Calculated properties

When cubic perovskite SrPdH3 is calculated with r²SCAN, the volume is 11.2 Å³/atom. We ran r²SCAN on ScBeSiAs (P4/nmm) and found that its density is 4.16 g/cm³, its cohesive energy is 4.42 eV/atom and its states at Fermi level is 0.166 per eV per atom. When LiSrGaH6 (F-43m) is calculated with r2SCAN+rVV10, the computed band gap is 1.49 eV. When Na3Lu2(PO4)3 (C2/c) is calculated with r²SCAN, the volume is 13.5 Å³/atom. We ran r2SCAN+rVV10 on CsSnSb (Pnma) and found that its frequency of the strongest Raman line is 208 cm⁻¹, its scattering efficiency of the strongest Raman line above 50 cm⁻¹ is 11366.5 10⁻⁹ per cm and steradian, its scattering efficiency of all the Raman lines above 50 cm⁻¹, longitudinal ones aside is 25946.4 10⁻⁹ per cm and steradian, its share of the strongest Raman line in the spectrum's area is 44 % and its highest vibration at Γ, without the longitudinal shift is 211 cm⁻¹. When K2Na(BF4)3 (P2_12_12_1) is calculated with r2SCAN, of the electrons alone, at long wavelengths, the refractive index is 1.295 and the birefringence is 0.001. When BaYTe2 (R-3m) is calculated with r2SCAN+rVV10, the net magnetic moment is 0.00 μB/atom. We ran HSE06 on SrPbI4 (Pmc2_1) and found that its computed least direct gap is 3.25 eV. We ran r2SCAN+U on Li2PbMnF6 (R3) and found that its formation energy is -2.89 eV/atom. We ran r²SCAN on Ac3As (P-6m2) and found that its formation energy is -0.69 eV/atom. We ran the Bethe-Salpeter equation (on r2SCAN's bands) on Ba2TiSnO6 (Fm-3m) and found that its binding energy of the lowest singlet exciton by the Bethe-Salpeter equation is 0.955 eV, its height of the first bright exciton above the lowest singlet is 477 meV and its height of the lowest singlet exciton above the lowest triplet is 164.1 meV. When In3TaTe4 (I-43m) is calculated with rev-vdW-DF2, the density is 6.20 g/cm³ and the energy above competing phases is 126 meV/atom.